Simulation summary

L12 Ni3Cr (No. 221) was studied in MEAM (force field) (remark: without LO-TO splitting), where its ω_max(Γ) equals 276 cm-1. Y2C3N6 (C2/m) (+1.2% biaxial strain in the (001) plane) was studied in r2SCAN (remark: without LO-TO splitting), where its ω_max(Γ) equals 2096 cm-1. Within r2SCAN, the strontium lanthanum niobium oxide Sr2LaNbO6 (No. 12) (remark: without LO-TO splitting) is found to have an ω_max(Γ) of 758 cm-1. Within HSE06, the Zr-Sc-Ru-Au compound Zr3Sc3Ru2Au4 (No. 139) (remark: without LO-TO splitting) is found to have an ω_max(Γ) of 277 cm-1. Within PBEsol, D1a Ni4W (ε_[110] = +2.4%, uniaxial) (remark: without LO-TO splitting) is found to have an ω_max(Γ) of 271 cm-1. Hf4AsGeN2 (No. 187) was studied in MACE-MPA-0 (machine-learned potential) (remark: without LO-TO splitting), where its ω_max(Γ) equals 335 cm-1. Ti2GeN (No. 194) was studied in r2SCAN (remark: without LO-TO splitting), where its ω_max(Γ) equals 585 cm-1. Sr2PI (No. 164) was studied in r2SCAN (remark: without LO-TO splitting), where its ω_max(Γ) equals 243 cm-1. Measurements on unstrained BeO (bromellite, P63mc) find a highest zone-centre phonon of 1097 cm⁻¹ (Raman). wurtzite BeO (P63mc) (-2% biaxial strain in the (10-10) plane) was studied in LDA (remark: without LO-TO splitting), where its ω_max(Γ) equals 917 cm-1. In2Sb2S3Se3 (No. 160) (at the lattice parameters of Bi2Sb2S3Se3) was studied in r²SCAN+D3(BJ) (remark: without LO-TO splitting), where its ω_max(Γ) equals 261 cm-1. Ag2CdSiSeTe3 (Cm) was studied in BEEF-vdW (remark: without LO-TO splitting), where its ω_max(Γ) equals 355 cm-1. When YNbO4 (M fergusonite (monoclinic), C2/c) is measured, the highest zone-centre phonon is 832 cm⁻¹ (Raman-active modes only, Raman spectroscopy). tetragonal yttrium niobate (No. 88) was studied in r2SCAN (remark: without LO-TO splitting), where its ω_max(Γ) equals 801 cm-1. Within PBEsol, RbBrF2 (No. 194) (under biaxial strain of -1% in the (0001) plane) (remark: without LO-TO splitting) is found to have an ω_max(Γ) of 508 cm-1. SnGe6C (No. 156) (+2.25% uniaxial deformation along [0001], cell otherwise fixed) was studied in MACE-MPA-0 (machine-learned potential) (remark: without LO-TO splitting), where its ω_max(Γ) equals 419 cm-1. Within HSE06, the iron cobalt germanide Fe3Co4Ge (No. 123) (remark: without LO-TO splitting) is found to have an ω_max(Γ) of 295 cm-1. Within r2SCAN, the cadmium mercury zinc selenide CdHgZn2Se4 (No. 160) (remark: without LO-TO splitting) is found to have an ω_max(Γ) of 224 cm-1.